DFT results

- orthorhombic Ta5Fe (Cmmm), ferromagnetically ordered: MGGAC net spin moment 0.07 μ_B/atom
- orthorhombic IrCr2SbO8 (Cmmm), +1.5% [001] uniaxial strain, lateral dimensions fixed: HSE06 (remark: doubtful) net spin moment 0.33 μ_B/atom
- cubic Cr4InTe8 (F-43m), parallel spins: HSE06 net spin moment 0.90 μ_B/atom
- orthorhombic MnFeCo20Cu2 (Amm2): HSE06 net spin moment 1.78 μ_B/atom
- tetragonal Ti3AuIn2 (P4/mmm), with the lattice vectors of Sc3AuIn2: r2SCAN+SOC net spin moment 0.72 μ_B/atom
- trigonal Fe2Pd7 (P-31m), with the lattice vectors of Fe2Ni7: r²SCAN net spin moment 0.96 μ_B/atom
- FeIr2Ge (Fm-3m): GGA-PBEsol net spin moment 0.90 μ_B/atom
- monoclinic MoAu5 (P2/m), +1.6% equibiaxial strain in (001), other strain components zero: HISS net spin moment 0.00 μ_B/atom
- L12 Ni3Fe (Pm-3m), +4.5% equibiaxial strain in (111): LDA net spin moment 1.19 μ_B/atom; vs measured: unstrained Fe0.25Ni0.75 (Pm-3m): saturation moment per atom 1.22 μB (single crystal, 300 K, atomically ordered, volume magnetization)
- orthorhombic MnPd4Cu3Ni (Fmm2), at 2 GPa: HSE06 net spin moment 0.62 μ_B/atom
- SrCr2O5 (P21/m): HISS net spin moment 0.00 μ_B/atom
- Zr4TiAl3 (Fmmm): r²SCAN net spin moment 0.18 μ_B/atom
- tetragonal PrSCl (P4/nmm), under +3.6% shear between [110] and [001]: PBEsol+SOC net spin moment 0.65 μ_B/atom
- tetragonal FePt3 (I4/mmm), +1.5% equibiaxial strain in (001): LDA net spin moment 0.90 μ_B/atom; vs measured: unstrained FePt3 (disordered fcc, Fm-3m): saturation moment per atom 1 μB (disordered by cold working, low temperature)
- tetragonal ZrMn2Pd9 (P4/mmm), uniaxial strain ε = +2.4% along [100]: OFR2 net spin moment 0.72 μ_B/atom
- cubic VIn4 (Im-3m): mBEEF net spin moment 0.20 μ_B/atom
- monoclinic Cr3Hf2Ta3C8 (P2/m), uniaxial strain ε = +3% along [001]: GGA-PBEsol (remark: doubtful) net spin moment 0.27 μ_B/atom
- cubic Co7Al (Fm-3m), +1.6% equibiaxial strain in (001): v2-sregTM net spin moment 1.36 μ_B/atom
- cubic InTi4NiSe8 (F-43m): HSE06 net spin moment 0.14 μ_B/atom
- cubic WCo7 (Fm-3m), -1% equibiaxial strain in (001): PBEsol+SOC net spin moment 0.95 μ_B/atom
- Fe6CSi2 (P-62m), spins ferromagnetic: r²SCAN net spin moment 1.41 μ_B/atom
- tetragonal MnTe (P4/nmm): rVV10 (remark: not the ground state) net spin moment 0.77 μ_B/atom
- rhombohedral MnCr2SiSe6 (R3), +2% equibiaxial strain in (0001), other strain components zero: LDA net spin moment 1.10 μ_B/atom
- rhombohedral LiFeSn2O6 (R3), ↑↑↓ spin order: WC+U net spin moment 0.17 μ_B/atom
- CoGeO3 (Cmcm): GGA-PBEsol (remark: not the ground state) net spin moment 0.60 μ_B/atom
- rhombohedral Ca3FeRuO8 (R3m), with the lattice vectors of Ba3FeRuO8: r²SCAN net spin moment 0.46 μ_B/atom
- orthorhombic CoPd5 (Cmmm), magnetic ordering: 120° spiral: GGA-PBEsol net spin moment 0.00 μ_B/atom
- tetragonal Ba2FeNbO6 (P4/mmm), P4/mmm atomic arrangement with 33% mixed pairs: HSE06 net spin moment 0.50 μ_B/atom
- BaMoPO6 (P312): GGA-PBEsol net spin moment 0.11 μ_B/atom
- orthorhombic IrCo3Ni (Imm2), +1% equibiaxial strain in (010): SOGGA net spin moment 0.00 μ_B/atom
- tetragonal La2Co4GeSb3 (P-4m2): GGA-PBEsol net spin moment 0.15 μ_B/atom
- orthorhombic RuCoCu2Al2 (Fmm2): r2SCAN+rVV10 net spin moment 0.47 μ_B/atom